HSE run on Ba3Dy4O9 in R32 (remark: 4f levels left out) finished: calculated VBM–CBM gap = 4.71 eV
HSE run on Ba3Rh(CN)3 in P6_3/m finished: calculated VBM–CBM gap = 0.96 eV
r2SCAN+rVV10 run on K3PrTm2Se6 in C2/m (remark: 4f levels left out) finished: calculated VBM–CBM gap = 2.23 eV
HSE run on Tl2NbSCl5 in I4mm finished: calculated VBM–CBM gap = 2.50 eV
r²SCAN run on MgTiIr4Zn2 in P4/mmm finished: calculated VBM–CBM gap = 0.00 eV
HSE run on caesium cyanate (CsOCN) in Ima2 finished: calculated VBM–CBM gap = 5.99 eV
HSE run on Cd2At3Br in Pmm2 finished: calculated VBM–CBM gap = 2.00 eV
HSE run on Y6SbAs3P2 in C2/m finished: calculated VBM–CBM gap = 0.00 eV
HSE run on AgAlCr4Te8 in F-43m finished: calculated VBM–CBM gap = 0.38 eV
HSE run on Ba2CaWN4 in Fddd finished: calculated VBM–CBM gap = 2.87 eV
HSE run on MgCd2Br6 in C2/m finished: calculated VBM–CBM gap = 4.23 eV
HSE run on Rb2VF5 in P4/mmm finished: calculated VBM–CBM gap = 3.78 eV
r²SCAN run on TaVNiIr in Pmmm finished: calculated VBM–CBM gap = 0.00 eV
r²SCAN run on YRhSbO in P4/nmm finished: calculated VBM–CBM gap = 0.00 eV
r²SCAN run on BaCa2Ag6 in P6/mmm finished: calculated VBM–CBM gap = 0.00 eV
HSE run on Sr3Sc2(SeO3)6 in R-3c finished: calculated VBM–CBM gap = 5.50 eV
r2SCAN+U run on CaLaPuO6 in P-31c finished: calculated VBM–CBM gap = 2.16 eV
GW (G₀W₀@r2SCAN) run on Sr3Hf2TiO9 in P-3m1 finished: calculated VBM–CBM gap = 4.93 eV
HSE run on SrBi4Fe4TiO15 in Cm finished: calculated VBM–CBM gap = 3.54 eV
HSE run on SrCoIrO6 in P312 finished: calculated VBM–CBM gap = 0.88 eV
HSE run on LuCuSi in P6_3/mmc finished: calculated VBM–CBM gap = 0.00 eV
HSE run on C6HOF5 in P2_1/c finished: calculated VBM–CBM gap = 4.46 eV
HSE run on FeZnSb6 in C2/m finished: calculated VBM–CBM gap = 0.00 eV
r2SCAN+U run on orthorhombic chromium(III) molybdate finished: calculated VBM–CBM gap = 2.93 eV